Calculated properties

Crystal	Space group	Case	Method	Remark	Result
Mn4WTi5	P4/mmm, No. 123	-	HSEsol	-	calculated band-gap energy 0.00 eV
BiPtS	P2_13, No. 198	(001) facet, film 9.4 angstroms in thickness	r2SCAN+SOC	-	workfunction 4.57 eV
GaInAs2	I-42m, No. 121	-	r2SCAN+rVV10	-	E_f -0.38 eV/atom
VLiF6	C2/m, No. 12	(100) facet, film 11.3 angstroms in thickness	LAK	doubtful: it includes the strain energy of another functional's geometry	surface energy per unit area 0.17 J m-2